{"compound": "reaction Ir(CH2CHCHCH2)(Cp)* → Ir(Cp)* + CH2CHCHCH2* on Ir(211) precovered with 7.7 O per nm²", "system": "surface cell area 1.82 nm²", "method": "rev-vdW-DF2", "Ir-C bond length in the transition state (breaking bond) [angstrom]": 2.69, "magnitude of the TS imaginary frequency with the slab atoms held fixed [cm^-1]": 82, "Q_ads^TS (Bader, net) [e]": 0.66, "zero-point vibrational energy correction to the forward reaction barrier [eV]": -0.01}